Q: What does r2SCAN molecular dynamics give for the recoil ejection of H2O from the surface of hydroxylated monoclinic HfO2(-111) surface carrying 2.3 terminal and 2.3 bridging OH per nm², modified by 6.1 added HF per nm² (kick along the outward normal to the group H2O as a whole, which has no covalent bonds to the surface and whose O is outermost, 1.31 nm² cell at 0 K, one trajectory after a recoil of 0.8847 eV) (remark: may be off, as the trajectory didn't conserve energy well)?
A: The gain in potential energy (at 17.8 fs) is 0.16 eV, the gain in potential energy (at 37.3 fs) is 0.36 eV, the gain in potential energy (at 61.3 fs) is 0.53 eV and the gain in potential energy (at 91.3 fs) is 0.61 eV.

Q: What does r2SCAN molecular dynamics give for one impact of a neutral 35 eV Ar atom on Si0.5Ge0.5(100)-(2×1), with one Cl on each dimer atom (incident along the normal, aimed at a point 0.1 Å from the highest Si atom, on a line that passes 0.64 Å from Cl 1.9 Å above the top and 0.10 Å from Si at the top, slab at 0 K, depths below the host's highest atom, negative above it) (remark: one trajectory, not a mean)?
A: The gain in potential energy (at 437.3 fs) is 13.47 eV.